HISS predicts that oxygen vacancy with incorporated sulfur near the interface between amorphous Al2O3 and the amorphous InGaZnO4 beneath it (0.4 Å into the amorphous Al2O3 from interface 2) (remark: one site in one model; includes a wider rearrangement of the stack; a lower state of another sort isn't counted; an unsure charge correction; a lower structure may be missing; the defect moves or rebonds away from this site; its depth differs with its charge; not checked against measurements) has a ΔE_r of passivation with orthorhombic S8 as source (ΔE_r < 0 exothermic), E_F = midgap of a-InGaZnO4 of -1.25 eV and a passivation energy, H2S in and H2 out, exothermic < 0, Fermi level at amorphous InGaZnO4 mid-gap of -0.75 eV.
HISS gives a Si dangling bond (backed by three O) with added S near the interface of SiO2 on Si(110) (4.3 Å into the amorphous SiO2 from interface 2) (remark: one site in one model; the site was built around H, so may be tight; a lower structure may be missing; not checked against measurements) a passivation reaction energy (negative if exothermic) exchanging atoms with orthorhombic S8 (Fermi level at mid-gap of Si) of -0.48 eV and a passivation energy ΔE_pass with H2S as precursor and H2 as by-product (negative = exothermic), E_F at midgap of Si of 0.02 eV.